First-principles data

Crystal & Space group & Theory & Result \\
\hline
BaPdIn$_{2}$Si & I4mm & r2SCAN & resistivity times mean free path along worst axis 18.0 ×10⁻¹⁶ Ω m² \\
CsRbCdGe & Amm2 & r2SCAN & electrons per atom (filled shells, Ge 4s) 1.8; band centre from the valence band top (filled shells, Ge 4s) -7.32 eV; electrons per atom (filled shells, Ge 4p) 4.0; band centre from the valence band top (filled shells, Ge 4p) -1.07 eV \\